Simulation summary

We ran DD-r2SCAN on interstitial Cu in monoclinic HfO2 [P21/c] (net spin 1 μB at charge +2 and 0 μB at charge +1) (remark: such values missed their lab check) and found that its structural relaxation energy of the q = +2 state from the atomic positions of the q = +1 state is 1.99 eV and its structural relaxation energy of the q = +1 state from the atomic positions of the q = +2 state is 1.49 eV.
We ran DD-r2SCAN on a vacancy of N in beta-Si3N4 [P63/m] (on the N site with 3 Si neighbours at a mean 1.74 Å, net spin 1 μB at charge 0 and 0 μB at charge -1, in a metastable form at charge 0) (remark: such values missed their lab check) and found that its structural relaxation energy of the q = 0 state from the atomic positions of the q = -1 state is 1.07 eV, its Huang–Rhys factor in charge state 0, starting from the geometry of charge state -1 is 20, its effective phonon energy ħΩ in charge state 0, along the 0/-1 configuration coordinate is 48 meV, its structural relaxation energy of the q = -1 state from the atomic positions of the q = 0 state is 1.09 eV, its Huang–Rhys factor in charge state -1, starting from the geometry of charge state 0 is 18 and its effective phonon energy ħΩ in charge state -1, along the 0/-1 configuration coordinate is 54 meV.